DFT results

When O(N) in wurtzite AlN is calculated with r²SCAN, against HSE06's band edges, the donor CTL below the CB minimum is 0.35 eV, the E_A − E_V is 5.25 eV and the ionisation energy of the defect's deepest level with respect to the closer band edge is 0.35 eV.